Computed values

r2SCAN+SOC gives the (0001) face of Pt₈Ag (P3̄1m, No. 162) (slab thickness = 20.4 Å) a surface energy of 1.59 J/m2.
r2SCAN+SOC gives the (101̄0) face of BaHfS₃ (R3̄c, No. 167) (slab thickness = 8.1 Å) (remark: doubtful: it includes the strain energy of another functional's geometry) a surface energy of 0.57 J/m2.
HISS gives the (001) face of CaIrO₃ (Pnma, No. 62) (slab thickness = 5.3 Å) (remark: doubtful: it includes the strain energy of another functional's geometry) a surface energy of 1.65 J/m2.
r²SCAN predicts that the (101) face of LaCu₂Zn₄ (I4/mmm, No. 139) (slab thickness = 8.0 Å) has a surface energy of 1.40 J/m2.
r²SCAN gives the (100) face of Sc₂In₂GaN₅ (C2/m, No. 12) (slab thickness = 13.8 Å) a surface energy of 2.77 J/m2.
r²SCAN predicts that the (101̄0) face of La₂CrAl₃ (P6₃/mmc, No. 194) (slab thickness = 4.9 Å) has a surface energy of 0.95 J/m2.
HSEsol predicts that the (100) face of Zn₂GaPN₄ (I4̄, No. 82) (slab thickness = 8.9 Å) (remark: doubtful: it includes the strain energy of another functional's geometry) has a surface energy of 3.08 J/m2.
HSE predicts that the (010) surface of MgCdTe2 (C2/m) (10.5 Å film) (remark: doubtful: it includes the strain energy of another functional's geometry) has a surface energy of 0.45 J/m2.
HSE gives the (112̄0) face of MgYAu₂Zn₂ (P3̄m1, No. 164) (slab thickness = 8.9 Å) (remark: doubtful: it includes the strain energy of another functional's geometry) a surface energy of 1.15 J/m2.
DFT-LDA gives the (110) face of AgCu₂GaS₄ (Pmn2₁, No. 31) (slab thickness = 9.7 Å) (remark: doubtful: it includes the strain energy of another functional's geometry) a surface energy of 0.55 J/m2.
r2SCAN+D4 predicts that the (100) face of Rb₂CdCl₂Br₂ (I4/mmm, No. 139) (slab thickness = 10.4 Å) has a surface energy of 0.23 J/m2.
GGA-PBEsol gives the (100) face of ScRhCoSi₂ (I4̄m2, No. 119) (slab thickness = 5.8 Å) a surface energy of 2.33 J/m2.
MACE-MPA-0 (machine-learned potential) gives the (100) surface of Ca2Pd2Ge (C2/c) (9.4 Å film) a surface energy of 0.79 J/m2.
r²SCAN predicts that the (101̄0) face of Sr₂Mg₆Zn₃ (P6̄2m, No. 189) (slab thickness = 22.1 Å) has a surface energy of 0.68 J/m2.
GGA-PBEsol gives the (110) surface of Y5InSe4 (I4/m) (12.9 Å film) a surface energy of 0.83 J/m2.
PET-OMat-S (machine-learned potential) predicts that the (001) face of CrCo₂ (Cmcm, No. 63) (slab thickness = 3.9 Å) has a surface energy of 2.61 J/m2.
DFT-LDA gives the (112̄0) face of RbHgBiBr₆ (P312, No. 149) (slab thickness = 14.6 Å) (remark: doubtful: it includes the strain energy of another functional's geometry) a surface energy of 0.22 J/m2.
GGA-PBEsol gives the (112̄0) face of Na₂ZrTeO₆ (R3̄, No. 148) (slab thickness = 8.3 Å) a surface energy of 1.34 J/m2.
GGA-PBEsol gives the (100) face of TiGeO₄ (I4̄m2, No. 119) (slab thickness = 3.7 Å) a surface energy of 0.66 J/m2.
GGA-PBEsol predicts that the (101̄1) face of Li₂CaAg₂As₂ (R3̄m, No. 166) (slab thickness = 7.5 Å) has a surface energy of 0.94 J/m2.
MACE-MPA-0 (machine-learned potential) predicts that the (100) face of Pt₇AlGe₂ (I4/mmm, No. 139) (slab thickness = 7.9 Å) has a surface energy of 1.59 J/m2.
GGA-PBEsol gives the (010) face of TiCo₂NiSi₂ (P2₁/m, No. 11) (slab thickness = 5.4 Å) a surface energy of 2.65 J/m2.
HSE predicts that the (100) face of La₂Ag₂O₅ (C2/m, No. 12) (slab thickness = 6.1 Å) (remark: doubtful: it includes the strain energy of another functional's geometry) has a surface energy of 0.62 J/m2.
SCAN+rVV10 predicts that the (100) face of ZnSe (Pmmn, No. 59) (slab thickness = 8.0 Å) (remark: doubtful: it includes the strain energy of another functional's geometry) has a surface energy of 0.45 J/m2. When ZnSe (F-43m) is measured, the surface energy is 0.6 J/m² ((110) face, fracture energy, fracture experiments).